Computed values

Within r²SCAN, PbTl [R$\bar{3}$m, #166] is found to have a ΔE$_{f}$ of 0.00 eV atom⁻¹. Within Boltzmann equation in r2SCAN+rVV10, Bi$_{2}$CaO$_{4}$ [C2/m, #12] is found to have a Wigner coherence term as a fraction of the total lattice thermal conductivity at 300 K (r2SCAN, Boltzmann transport) of 6.92 %, a ratio of maximum to minimum directional lattice thermal conductivity at 300 K from the Boltzmann transport equation with the r2SCAN functional of 2.33, a lattice thermal conductivity along the least conductive direction at 300 K (dispersion-corrected r2SCAN) of 2.72 W/(m·K), a mean fractional phonon linewidth at T = 300 K from r²SCAN Boltzmann transport calculations of 3.27 % and a r2SCAN BTE lattice thermal conductivity at 300 K, averaged over x, y and z of 4.10 W/(m·K). Within r²SCAN, t-Fe$_{3}$B [I$\bar{4}$, #82] is found to have a ΔE$_{f}$ of -0.15 eV atom⁻¹. The (110) surface of Cu2InAlSe4 [I-4] was studied in r2SCAN+rVV10, where its surface formation energy equals 0.69 J/m^2. Within Boltzmann equation in r2SCAN, YSiH [Cmcm] (remark: without scattering by electrons; metallic, and in good metals electrons carry most of the heat; the lattice part leaves out scattering by electrons, so may be too high) is found to have a ratio of maximum to minimum directional lattice thermal conductivity at 300 K from the Boltzmann transport equation with the r2SCAN functional of 1.98, a lattice thermal conductivity along the least conductive direction at 300 K (r2SCAN) of 10.85 W/(m·K) and a r2SCAN BTE lattice thermal conductivity at 300 K, averaged over x, y and z of 16.24 W/(m·K). Within r2SCAN with the gap of HSE06, with independent particles, Mn$_{3}$LiO$_{6}$ [C2/m, #12] is found to have a 248 nm k value of the film of 0.86 and a real part of the film's complex refractive index at 248 nm of 3.07. Within r²SCAN, Zr$_{2}$HfN [Cmc2$_{1}$, #36] is found to have a Fermi velocity (RMS average) of 2.73 10⁵ m/s, an ω$_{p}$ (E ∥ a) of 3.26 eV, a b-axis plasma energy ħω_p of 1.61 eV and an intraband plasma frequency for c-axis polarisation of 2.48 eV. Heusler MnNi$_{2}$Ge (gap: HSE06, wavelength: 365, period: 100, width: 30, height: 150) was studied in an index that was given by hand (remark: with an index that was given by hand), where its wire-grid PER at 365 nm equals 30.5 dB, its 365 nm transmittance as a wire-grid polarizer equals 68 %, its real part of the film's complex refractive index at 365 nm equals 2.18 and its 365 nm k value of the film equals 3.22. Ca2AgTaO6 [P21/m] was studied in G₀W₀@r2SCAN, where its calculated direct–fundamental quasiparticle gap difference (G₀W₀, electron–hole interaction neglected) equals 0.16 eV. HgMgTe$_{2}$ [R3m, #160] was studied in r²SCAN, where its calculated minimum direct band gap equals 0.60 eV. Os$_{4}$CeB$_{4}$ [P4$_{2}$/n, #86] was studied in r²SCAN (remark: without scattering by electrons or spins), where its aa component of the lattice thermal conductivity tensor at 300 K (BTE with r2SCAN force constants) equals 12.12 W/(m·K), its r2SCAN lattice thermal conductivity κ$_{L}$ in the b direction at 300 K from the phonon Boltzmann equation equals 12.12 W/(m·K), its κ$_{L}$,c(300 K) from DFT (r2SCAN) + phonon BTE equals 23.80 W/(m·K), its lattice contribution to the thermal conductivity at 300 K (directional average, single isotope per element, r2SCAN + BTE) equals 16.40 W/(m·K) and its lattice thermal conductivity along the most conductive direction at 300 K (BTE, r2SCAN) equals 23.80 W/(m·K). Within r²SCAN, Y$_{3}$Ge$_{6}$N$_{11}$ [P4bm, #100] is found to have an ε$_{∞}$ (r2SCAN) of 5.35.